Computed values

| Formula | System | Method | Remark | Highest charge state in which the defect is stable [e] | Minimum stable charge [e] |
|---|---|---|---|---|---|
| wurtzite ZnO | complex formed by Na replacing Zn and Na replacing Zn | HSE06 | shallow levels aren't counted | -1 | -2 |